DFT results

## La3Ni2 in Fmmm, no. 69
rev-vdW-DF2 results
density of states within about 0.4 eV of the Fermi energy: 1.180 states/eV per atom

## LiAg3O2 in Pn-3m, no. 224
PBEsol results
density of states within about 0.4 eV of the Fermi energy: 0.536 states/eV per atom
highest Γ-point phonon frequency of the simulation cell: 331.3 1/cm